Simulation summary

When Li2NiTiO4 (P2/m) is calculated with r2SCAN+U, the net spin moment is 0.0 μ_B/atom.
We ran HSE06 on GaOF (#31) and found that its net spin moment is 0.0 μ_B/atom.
When zircon-type HoAsO4 is calculated with HSE06 (remark: 4f moments left out), the net spin moment is 0.0 μ_B/atom.
When the Ac-Cd-In compound AcCdIn (#12) is calculated with r2SCAN, the net spin moment is 0.0 μ_B/atom.
We ran r2SCAN on the Sc-Ni-In compound Sc3Ni2In3 (#189) and found that its net spin moment is 0.0 μ_B/atom.
We ran r2SCAN on the Ta-Ru-Zn compound TaRu2Zn (#225) and found that its net spin moment is 0.0 μ_B/atom.
We ran r2SCAN+U on Rb6Mn3Cl14 (rubidium manganese chloride) (#143) (remark: the magnetic order is undecided) and found that its net spin moment is 0.6 μ_B/atom.
When 2H-CuAlO2 is calculated with r2SCANh, the net spin moment is 0.0 μ_B/atom.
We ran HSE06 on Lu2TiO5 (lutetium titanium oxide) (#63) and found that its net spin moment is 0.0 μ_B/atom.
We ran r2SCAN+U on Cu2Fe2Ge4O13 (#11) and found that its net spin moment is 0.0 μ_B/atom.
When ordered Mg0.75Hg0.25S (#31) is calculated with r2SCAN, the net spin moment is 0.0 μ_B/atom.
We ran r2SCAN on Cu3AsSe3S (#8) and found that its net spin moment is 0.0 μ_B/atom.
When Cu3Ga3SnSe8 (P-4) is calculated with r2SCAN, the net spin moment is 0.0 μ_B/atom.
We ran r2SCAN on LiLa2Ni4Ge3 (lithium lanthanum nickel germanide) (#99) (remark: the magnetic order is undecided) and found that its net spin moment is 0.1 μ_B/atom.
When AgZnGaTe3 (silver zinc gallium telluride) (#122) is calculated with r2SCAN, the net spin moment is 0.0 μ_B/atom.
When Ca2Hf7O16 (R-3) is calculated with r2SCAN, the net spin moment is 0.0 μ_B/atom.